Calculated properties

Compound & System & Functional & Remark & Net spin on the atom (in its Voronoi cell) [electrons] & Net s spin on the atom (in its PAW sphere) [electrons] & Net p spin on the atom (in its PAW sphere) [electrons] & Net d spin on the atom (in its PAW sphere) [electrons] \\
\hline
m-hafnium oxide & nitrogen on the oxygen site next to nitrogen on the oxygen site, charge +2, spin 1, on the O site with 3 Hf at a mean 2.08 Å and the O site with 3 Hf at a mean 2.08 Å, about C1 symmetry, nucleus: Hf with 6 O at 2.03 to 2.27 Å and 1 N at 2.33 Å, 3.11 Å from the atom with the most spin, mean of 2 alike & HSE06 & - & 0.038 & 0.002 & 0.004 & 0.028 \\
diamond cubic silicon & nitrogen at a substitutional site next to oxygen in an interstitial position, charge 0, spin 1/2, about C1 symmetry, nucleus: Si with 3 Si at 2.32 to 2.33 Å, with the most spin & HSE06 & - & 0.573 & 0.030 & 0.197 & -0.002 \\
4H-silicon carbide & phosphorus on the carbon site next to hydrogen in an interstitial position, 4H polytype, charge +1, spin 1/2, on the hexagonal site of C, about Cs symmetry, nucleus: Si with 3 C at 1.85 to 1.86 Å and 1 P at 2.18 Å, 3.88 Å from the atom with the most spin & HSE06 & this charge is never the stable one & 0.100 & 0.009 & 0.050 & 0.006 \\